{"compound": "Sc2Al", "space_group": "P63/mmc", "system": "(10-10) surface, 12.6 Å film", "method": "PBEsol", "density of states within about 0.2 eV of the Fermi energy [states/eV per atom]": 1.052}
{"compound": "Ag2NiSn", "space_group": "P4/nmm", "system": "(100) surface, 4.2 Å film", "method": "PBEsol", "density of states within about 0.2 eV of the Fermi energy [states/eV per atom]": 0.580}
{"compound": "rhombohedral Bi", "space_group": "R-3m", "method": "PBE", "remark": "doubtful", "density of states within about 0.2 eV of the Fermi energy [states/eV per atom]": 0.056}
{"compound": "AgCuAl", "system": "thin (100)-oriented layer, about 8 Å thick, with nickel in place of the outermost silver", "method": "PBE", "remark": "doubtful", "density of states within about 0.2 eV of the Fermi energy [states/eV per atom]": 0.404}
{"compound": "Sc2CN", "space_group": "P4/mmm", "method": "r2SCAN", "density of states within about 0.2 eV of the Fermi energy [states/eV per atom]": 0.426, "average Fermi velocity [10⁵ m/s]": 5.389}
{"compound": "TiNi2Al3", "space_group": "P-3m1", "method": "r²SCAN+rVV10", "density of states within about 0.2 eV of the Fermi energy [states/eV per atom]": 0.777}
{"compound": "1T-TiSe2", "system": "isolated sheet, 1 layer thick", "method": "LDA", "density of states within about 0.2 eV of the Fermi energy [states/eV per atom]": 0.302}
{"compound": "(0 0 1)-oriented TiB surface", "space_group": "Pnma", "system": "t_film = 9.1 Å", "method": "PBE", "density of states within about 0.2 eV of the Fermi energy [states/eV per atom]": 0.738}